Simulation summary

LaY3Ag2 (space group #123), under uniaxial strain of +2.4% in the [110] direction by BEEF-vdW -> cell volume per atom 28.4 Å^3/atom
NbMn8Ru3 (space group #156) by SevenNet-0 (machine-learned potential) -> cell volume per atom 12.2 Å^3/atom
CaGa2Po4 (space group #97) by PET-MAD-S 1.6 (machine-learned potential) -> cell volume per atom 33.8 Å^3/atom
YScAu2Si2 (space group #156) by MACE-MPA-0 (machine-learned potential) -> cell volume per atom 19.0 Å^3/atom
NaIn2GaI4 (space group #10) by GAM -> cell volume per atom 44.1 Å^3/atom
YLuCl2Br4 (space group C2) by HSE06+D3 -> cell volume per atom 35.0 Å^3/atom
Nb8Au (space group #139) by HSE -> cell volume per atom 17.8 Å^3/atom
Sc2AlSi2 (space group #71) by optB86b-vdW -> cell volume per atom 17.4 Å^3/atom